{"compound": "orthorhombic Al2 As1 P1(110) surface", "space_group": "Pmn21, orthorhombic", "system": "thickness t = 10.2 Å", "method": "PBEsol", "surface formation energy [J m-2]": 0.78}
{"compound": "Pt2 S4 Se2 Zr1", "system": "isolated sheet", "method": "SevenNet-0 (machine-learned potential)", "ΔE_mix vs. isostructural 2D Zr3Se2S4 and 2D Pt3Se2S4 [meV/atom]": 33.71}
{"compound": "Ga6 S5 Se1", "system": "isolated sheet", "method": "PBE", "remark": "doubtful", "CBM depth below vacuum [eV]": 3.99}
{"compound": "β-lithium gallate(100) surface", "system": "thickness t = 5.4 Å", "method": "PW91", "theoretical min. direct gap [eV]": 3.418, "experiment": "bulk LiGaO2 (orthorhombic, Pna21): band gap = 5.6 eV"}